When a neutral magnesium-on-nickel antisite in C15b MgPrNi4 (24-atom supercell, referenced to the pure elements) is calculated with PET-OMat-S (machine-learned potential), the formation energy is 0.7 eV.
When a neutral missing iridium atom (site 2 of 2) in tetragonal Ir3CuAl4 (P4/mmm, tetragonal) (32-atom supercell, referenced to the pure elements) is calculated with DFT (r2SCAN), the formation energy is 1.8 eV.
We ran DFT-PBEsol on tetragonal In4AlAs5 (I-4, tetragonal) and found that its formation enthalpy is -0.2 eV per atom.
We ran hybrid DFT (HSE06) on fluorine at the oxygen position (site 1 of 2) in tetragonal TaTi2O6 (P42/mnm, tetragonal) (1 out of 24) and found that its D(E) averaged from about 0.4 eV below to about 0.4 eV above EF is 0.017 states/eV per atom, its total magnetic moment per cell is 5 μB and its maximum local spin moment is 0.714 μB.
When Ag substituting for Sr in SrAl4O7 (C2/c) (1 in 4) is calculated with DFT-PBEsol, the substitution energy is 7.8 eV.
We ran hybrid DFT (HSE06) on the (11-20) surface plane of trigonal InAlNSb (P3m1, trigonal) (5.8 Å thick film) and found that its calculated E_gap is 0.5 eV.
When the (100) surface plane of tetragonal RbMnP (P4/nmm, tetragonal) (13.4 Å thick film) is calculated with HSE12s, the net magnetic moment μ is 1.5 μB per atom.
When the (100) surface plane of monoclinic Au3Ag2Sn2 (C2/m, monoclinic) (9.9 Å thick film) is calculated with DFT (r2SCAN) (remark: doubtful), the D(E) averaged from about 0.2 eV below to about 0.2 eV above EF is 0.340 states/eV per atom.
When the (110) surface of VN (I41md) (6.6 Å film) is calculated with DFT-PBEsol (remark: doubtful: the gap is so narrow that the bands may be crossed or inverted), the calculated minimum vertical band gap is 0.191 eV.
We ran N12-SX on a two-dimensional crystal of PtOF2 and found that its ionization potential is 10.4 eV.
When orthorhombic GaAl4P4As (Imm2, orthorhombic) is calculated with DFT-PBEsol, the bulk modulus is 83 GPa.
When the (101) surface plane of tetragonal ScV2Ga4 (I4/mmm, tetragonal) (12.0 Å thick film) is calculated with WC, the D(E) averaged from about 0.2 eV below to about 0.2 eV above EF is 0.826 states/eV per atom.
When tetragonal Zr5AlPb2 (I4/mcm, tetragonal) is calculated with DFT (r2SCAN), the unit-cell edge length a is 11.32 angstrom, the unit-cell edge length c is 5.580 angstrom, the density ρ is 8.337 g/cc, the average nearest-neighbor distance ⟨dNN⟩ is 2.898 angstrom and the minimum distance between any two atoms is 2.790 angstrom.
We ran DFT (LDA) on the (0001) surface of MoGe2 (P6222) (11.2 Å film) and found that its work function is 4.6 eV.
When orthorhombic DySI (Pmmn, orthorhombic) is calculated with HSE06+D3(BJ) (remark: not the ground state), the maximum local spin moment is 4.996 μB.
When the (11-20) surface of RaWF6 (R-3m) (11.4 Å film) is calculated with DFT-PBEsol, the D(E) averaged from about 0.2 eV below to about 0.2 eV above EF is 2.036 states/eV per atom.
When Zr6B3N2 (C2/m) is calculated with DFT (r2SCAN), the D(E) averaged from about 0.4 eV below to about 0.4 eV above EF is 0.384 states/eV per atom.
We ran hybrid DFT (HSE06) on tantalum at the molybdenum position (next to 3 Mo, 1 Ti and 12 V) in trigonal TiV8Mo3 (P3m1, trigonal) (1 out of 9) and found that its D(E) averaged from about 0.4 eV below to about 0.4 eV above EF is 0.469 states/eV per atom.
We ran WC on the (001) surface of InGaAl2O6 (C2/c) (10.4 Å film) and found that its ionization potential is 6.9 eV.
We ran DFT-PBEsol on a neutral missing copper atom (site 3 of 4) in triclinic Mg3YCu8 (P1, triclinic) (calculated in a cell of 36 atoms) and found that its D(E) averaged from about 0.4 eV below to about 0.4 eV above EF is 0.457 states/eV per atom.
When the (100) surface plane of monoclinic Ca2Bi3 (C2/m, monoclinic) (12.0 Å thick film) is calculated with hybrid DFT (HSE06), the D(E) averaged from about 0.2 eV below to about 0.2 eV above EF is 0.368 states/eV per atom.
We ran hybrid DFT (HSE06) on the (010) surface of Ta3W2C5 (Immm) (6.6 Å film) and found that its D(E) averaged from about 0.2 eV below to about 0.2 eV above EF is 0.363 states/eV per atom.
We ran HSEsol on tetragonal AuCu2GaS4 (I-42m, tetragonal) and found that its D(E) averaged from about 0.4 eV below to about 0.4 eV above EF is 0.471 states/eV per atom.
When triclinic Ag2SnSi3As6 (P1, triclinic) is calculated with PET-MAD-S 1.6 (machine-learned potential), the polycrystalline shear wave velocity is 2.214 km s⁻¹ and the Debye temperature derived from elastic moduli is 256.9 K.